DFT results

AlN, Zr-on-Al substitution complexed with a Ti-on-Al substitution (Zr_Al–Ti_Al), charge 0, spin 1, about Cs symmetry, nucleus: Al with 4 N at 1.83 to 1.90 Å, 3.23 Å from the atom with the most spin, mean of 2 alike; HSE06 (remark: the ground state is unsure; the isotropic part lacks core polarization); ²⁷Al Fermi contact coupling A_iso: 15.0 MHz; ²⁷Al anisotropic hyperfine constant b (A∥ = a + 2b): 1.11 MHz
amorphous oxide of In and Ga in the atomic ratio 2:1, In atom (bonded to 6 O; 3.66 Å from the defect) at an O vacancy holding one H (charge +1; as H on metal; the missing O was bonded to 2 In and 1 Ga; nearest metals Ga at 1.9 Å, In at 2.1 Å, In at 2.7 Å, In at 3.3 Å and In at 3.5 Å); HSE06 on r2SCAN geometries (remark: such values missed their lab check, which had only other elements; a learned potential made the glass); ¹¹⁵In NQCC (C_Q): 249 MHz